{"compound": "gaseous HO2", "system": "name: hydroperoxyl radical", "method": "r2SCAN-D4//ωB97X-D3(BJ)", "remark": "this method's mean absolute error is over its lab check's limit", "adiabatic electron affinity [eV]": 0.76}
{"compound": "gaseous SCl2", "system": "name: sulfur dichloride", "method": "r2SCAN-D4//ωB97X-D3(BJ)", "remark": "this method's mean absolute error is over its lab check's limit", "adiabatic electron affinity [eV]": 2.27}
{"compound": "gaseous FSO3H", "system": "name: fluorosulfonic acid", "method": "PBE0-D3(BJ)//ωB97X-D3(BJ)", "remark": "not checked against measurements", "electron affinity (adiabatic, anion in loosely held pieces) [eV]": 2.21, "anion VDE (anion is a weakly bound complex of fragments) [eV]": 4.45}
{"compound": "gaseous TiClBr", "system": "name: bromochlorotitanium", "method": "CCSD(T)//ωB97X-D3(BJ)", "remark": "not checked against measurements; a ground state's spin is unsure; the ion may have a lower form", "adiabatic electron affinity [eV]": 1.23, "E(neutral) − E(anion) at the anion's equilibrium geometry [eV]": 1.47}
{"compound": "gaseous Ge2H6", "system": "name: digermane", "method": "PBE0-D3(BJ)//ωB97X-D3(BJ)", "remark": "not checked against measurements; the ion is at best metastable", "adiabatic electron affinity [eV]": -0.16, "E(neutral) − E(anion) at the anion's equilibrium geometry [eV]": 1.16}
{"compound": "gaseous TeMe(vinyl)", "system": "name: methyl(vinyl)tellurium", "method": "B2GP-PLYP-D3(BJ)//ωB97X-D3(BJ)", "remark": "not checked against measurements; the ion is at best metastable", "electron affinity (adiabatic, anion in loosely held pieces) [eV]": -0.18, "anion VDE (anion is a weakly bound complex of fragments) [eV]": 1.99}
{"compound": "gaseous CHF2CF2", "system": "name: 1,1,2,2-tetrafluoroethyl radical", "method": "PBE0-D3(BJ)//ωB97X-D3(BJ)", "remark": "this method's mean absolute error is over its lab check's limit", "adiabatic electron affinity [eV]": 1.36}
{"compound": "gaseous WOCl3(OH2)", "system": "name: aquatrichlorooxotungsten", "method": "ωB97M-V//ωB97X-D3(BJ)", "remark": "not checked against measurements; a ground state's spin is unsure", "adiabatic electron affinity [eV]": 1.98}
{"compound": "gaseous ZnMe(SiMe3)", "system": "name: methyl(trimethylsilyl)zinc", "method": "PBE0-D3(BJ)//ωB97X-D3(BJ)", "remark": "not checked against measurements; the ion is at best metastable", "adiabatic electron affinity [eV]": -0.22, "E(neutral) − E(anion) at the anion's equilibrium geometry [eV]": 0.29}
{"compound": "gaseous SiEtCl3", "system": "name: trichloro(ethyl)silane", "method": "PBE0-D3(BJ)//ωB97X-D3(BJ)", "remark": "this method's mean absolute error is over its lab check's limit", "adiabatic electron affinity [eV]": 0.37}
{"compound": "gaseous C5F10O", "system": "name: perfluoro(3-methyl-2-butanone)", "method": "PBE0-D3(BJ)//ωB97X-D3(BJ)", "remark": "this method's mean absolute error is over its lab check's limit", "adiabatic electron affinity [eV]": 1.60}
{"compound": "gaseous SiF3(Me-amd)", "system": "name: (N,N'-dimethylacetamidinato)trifluorosilane", "method": "B2GP-PLYP-D3(BJ)//ωB97X-D3(BJ)", "remark": "not checked against measurements; the ion is at best metastable; a dipole-bound anion wouldn't show in this basis", "adiabatic electron affinity [eV]": -0.12}
{"compound": "gaseous Ta(NEt)I2", "system": "name: (ethylimido)diiodotantalum", "method": "ωB97M-V//ωB97X-D3(BJ)", "remark": "not checked against measurements; a ground state's spin is unsure", "adiabatic electron affinity [eV]": 1.61}
{"compound": "gaseous NMe2", "system": "name: dimethylaminyl radical", "method": "PBE0-D3(BJ)//ωB97X-D3(BJ)", "remark": "this method's mean absolute error is over its lab check's limit", "adiabatic electron affinity [eV]": 0.40}
{"compound": "gaseous ZrCpMe", "system": "name: (cyclopentadienyl)(methyl)zirconium", "method": "PBE0-D3(BJ)//ωB97X-D3(BJ)", "remark": "not checked against measurements; a ground state's spin is unsure", "adiabatic electron affinity [eV]": 0.54, "E(neutral) − E(anion) at the anion's equilibrium geometry [eV]": 0.56}
{"compound": "gaseous GeMe3Cl", "system": "name: chlorotrimethylgermane", "method": "PBE0-D3(BJ)//ωB97X-D3(BJ)", "remark": "not checked against measurements; the ion is at best metastable; a dipole-bound anion wouldn't show in this basis", "electron affinity (adiabatic, anion in loosely held pieces) [eV]": -0.42}
{"compound": "gaseous ZnEt(SiMe3)", "system": "name: ethyl(trimethylsilyl)zinc", "method": "r2SCAN-D4//ωB97X-D3(BJ)", "remark": "not checked against measurements; the ion is at best metastable", "adiabatic electron affinity [eV]": -0.11, "E(neutral) − E(anion) at the anion's equilibrium geometry [eV]": 0.47}
{"compound": "gaseous Ga(OSiH3)", "system": "name: (siloxo)gallium", "method": "PBE0-D3(BJ)//ωB97X-D3(BJ)", "remark": "not checked against measurements; more diffuse functions might bind the anion more; the ion is at best metastable", "adiabatic electron affinity [eV]": 0.07, "E(neutral) − E(anion) at the anion's equilibrium geometry [eV]": 0.24}
{"compound": "gaseous SiBr(OMe)3", "system": "name: bromotrimethoxysilane", "method": "ωB97M-V//ωB97X-D3(BJ)", "remark": "not checked against measurements; the ion is at best metastable", "adiabatic electron affinity [eV]": -0.50, "E(neutral) − E(anion) at the anion's equilibrium geometry [eV]": 1.93}
{"compound": "gaseous C2H5Cl", "system": "name: chloroethane", "method": "CCSD(T)//ωB97X-D3(BJ)", "remark": "not checked against measurements", "electron affinity (adiabatic, anion in loosely held pieces) [eV]": 0.17}
{"compound": "gaseous Mo(PMe3)2", "system": "name: bis(trimethylphosphine)molybdenum", "method": "ωB97M-V//ωB97X-D3(BJ)", "remark": "not checked against measurements; a ground state's spin is unsure; more diffuse functions might bind the anion more; the ion is at best metastable", "adiabatic electron affinity [eV]": -0.38, "E(neutral) − E(anion) at the anion's equilibrium geometry [eV]": 0.13}
{"compound": "gaseous InMe3(NMe3)", "system": "name: trimethyl(trimethylamine)indium", "method": "B2GP-PLYP-D3(BJ)//ωB97X-D3(BJ)", "remark": "not checked against measurements; the ion is at best metastable; a dipole-bound anion wouldn't show in this basis", "electron affinity (adiabatic, anion in loosely held pieces) [eV]": -0.54}
{"compound": "gaseous VI2", "system": "name: vanadium diiodide", "method": "B2GP-PLYP-D3(BJ)//ωB97X-D3(BJ)", "remark": "not checked against measurements; an electronic state is unsure", "adiabatic electron affinity [eV]": 1.99}
{"compound": "gaseous WOI", "system": "name: iodooxotungsten", "method": "r2SCAN-D4//ωB97X-D3(BJ)", "remark": "not checked against measurements; a ground state's spin is unsure", "adiabatic electron affinity [eV]": 1.56}
{"compound": "gaseous CoCl(CO)", "system": "name: carbonylchlorocobalt", "method": "ωB97M-V//ωB97X-D3(BJ)", "remark": "not checked against measurements; unsure, as CCSD(T) disagrees; spin-contaminated", "adiabatic electron affinity [eV]": 1.63}
{"compound": "gaseous GaMe2(nPr)", "system": "name: dimethyl(propyl)gallium", "method": "r2SCAN-D4//ωB97X-D3(BJ)", "remark": "not checked against measurements; the ion is at best metastable", "adiabatic electron affinity [eV]": 0.03, "E(neutral) − E(anion) at the anion's equilibrium geometry [eV]": 0.78}
{"compound": "gaseous GaMe3(OMe2)", "system": "name: (dimethyl ether)trimethylgallium", "method": "r2SCAN-D4//ωB97X-D3(BJ)", "remark": "not checked against measurements; the ion is at best metastable; a dipole-bound anion wouldn't show in this basis", "electron affinity (adiabatic, anion in loosely held pieces) [eV]": -0.40}
{"compound": "gaseous BH(SiMe3)", "system": "name: hydrido(trimethylsilyl)boron", "method": "ωB97M-V//ωB97X-D3(BJ)", "remark": "not checked against measurements", "adiabatic electron affinity [eV]": 0.86}
{"compound": "gaseous BCl2(OiPr)", "system": "name: dichloro(isopropoxy)borane", "method": "B2GP-PLYP-D3(BJ)//ωB97X-D3(BJ)", "remark": "not checked against measurements; the ion is at best metastable; a dipole-bound anion wouldn't show in this basis", "adiabatic electron affinity [eV]": -0.35}
{"compound": "gaseous WCl4(OiPr)", "system": "name: tetrachloro(isopropoxo)tungsten", "method": "ωB97M-V//ωB97X-D3(BJ)", "remark": "not checked against measurements", "adiabatic electron affinity [eV]": 2.93}
{"compound": "gaseous Ru(cod)", "system": "name: (1,5-cyclooctadiene)ruthenium", "method": "B2GP-PLYP-D3(BJ)//ωB97X-D3(BJ)", "remark": "not checked against measurements; more diffuse functions might bind the anion more", "adiabatic electron affinity [eV]": 0.11, "E(neutral) − E(anion) at the anion's equilibrium geometry [eV]": 0.10}
{"compound": "gaseous Me-amd", "system": "name: the neutral radical of the N,N'-dimethylacetamidinato ligand", "method": "CCSD(T)//ωB97X-D3(BJ)", "adiabatic electron affinity [eV]": 1.75}